According to HISS, an ultrathin sheet of ZrSnS4 (Pmc2_1) (1 layer) has a theoretical smallest direct gap of 2.286 eV.

According to r2SCAN+D3(BJ), a neutral native sulfur interstitial (S_i) in Pt5S3Se6Te (P3m1) (45-atom cell) has a density of states within about 0.4 eV of the Fermi level of 0.219 states/eV per atom.

According to SevenNet-0 (machine-learned potential), Cu3In2 (P-3m1) has a lowest optical phonon at the zone centre (negative if imaginary) of 74.24 cm⁻¹.

At the HSE level, CsRbLa2O4(11-20) (P-6m2) (9.3 Å film) shows an electron affinity of 0.69 eV.

According to HSE, CsScMnBr6(11-20) (P312) (10.2 Å film) has a largest spin moment on one atom of 4.659 μB.

At the MACE-MPA-0 (machine-learned potential) level, a neutral vacancy on the chlorine sublattice (VCl) in CsRbHOCl (Cm) (30-atom cell, from the pure elements) (remark: doubtful) shows a defect formation energy of 3.89 eV.

According to GGA-PBEsol, the (010) surface of Co4PdNi3 (C2/m) (3.8 Å film) has a density of states within about 0.2 eV of the Fermi level of 1.413 states/eV per atom and a largest spin moment on one atom of 1.941 μB.

At the MACE-MPA-0 (machine-learned potential) level, In4PAsSb2(11-20) (P3m1) (11.0 Å film) shows a surface energy of 0.35 J/m2.

At the LDA level, Ti5MoN6 (I4/mmm) shows a density of states within about 0.4 eV of the Fermi level of 0.788 states/eV per atom.

According to HISS, NiGa5 (I4/mcm) (remark: doubtful) has a density of states within about 0.4 eV of the Fermi level of 0.188 states/eV per atom.

According to r2SCAN+rVV10, Hf3Cr2N5(1 1 0) (I4/mmm) (8.8 Å film) has a theoretical band gap of 0.00 eV.

At the LDA level, In3SeF7 (P3m1) shows an elastic constant C33 of 18.48 GPa, an elastic constant C44 of 2.29 GPa and a Poisson's ratio (Hill average) of 0.298.

According to HSE, Ge2Si7C(11-20) (R3m) (3.7 Å film) (remark: doubtful) has an electron affinity of 4.50 eV.

According to MACE-MPA-0 (machine-learned potential), Ba2Cu3O5 (Cmmm) has a bulk modulus of 90 GPa.

At the HSE level, Co2PtNiCu4 (P3m1) shows a density of states within about 0.2 eV of the Fermi level of 0.266 states/eV per atom, a spin polarisation near the Fermi level of -9.62 % and a largest spin moment on one atom of 2.132 μB.

According to HISS, WRhNi2 (P4/mmm) has a density of states within about 0.4 eV of the Fermi level of 0.727 states/eV per atom.

At the rev-vdW-DF2 level, B4P3N (Imm2) shows a volume of 14.4 Å³/atom.

At the GGA-PBEsol level, Ir6NiGa5 (Immm) shows a bulk modulus of 254 GPa.

According to HSE, neutral tungsten on the chromium site (WCr) in WCr4Al (F-43m) (24-atom cell, from the pure elements) (remark: doubtful: it includes the strain energy of another functional's geometry) has a defect formation energy of -0.28 eV.

According to r2SCAN+D3(BJ), Sc3CP (Cmcm) has a volume of 16.4 Å³/atom.

At the HSE level, the (100) surface of RbCaCl3 (P4/mbm) (11.0 Å film) shows a theoretical band gap of 6.10 eV.

According to HSE, a tungsten atom occupying an arsenic lattice site (WAs) in orthorhombic Cu3AsS4 (1 in 4) (remark: doubtful: a missing or small moment may come from starting with too little spin, or none) has a theoretical gap between filled and empty levels of 0.000 eV.

At the PET-OMat-S+D3(BJ) (machine-learned potential) level, an antimony atom occupying a selenium lattice site (SbSe) in GaPSe4 (P-42c) (1 in 32) shows a substitution energy of 1.23 eV.

At the r2SCAN+rVV10 level, a copper atom occupying a nickel lattice site (CuNi) in Ra2IrNiO6 (Fm-3m) (1 in 4) shows a net spin moment of the cell of 18.91 μB and a largest spin moment on one atom of 1.753 μB.